First-principles data

At the MACE-MPA-0 (machine-learned potential) level, LaHgHfP3 in P21/m, no. 11 (keeping the LaHgHfAs3 lattice) (remark: without LO-TO splitting) shows a highest phonon wavenumber at q = 0 (without LO–TO splitting) of 289 cm^-1.
At the PBEsol+DMFT level, AlMo4 in I4/m, no. 87 shows a maximum PM-phase persistent d-shell moment of 0.065 μB, a largest equal-time local magnetic moment of any d shell of 1.746 μB and a quasiparticle mass renormalization of 1.101.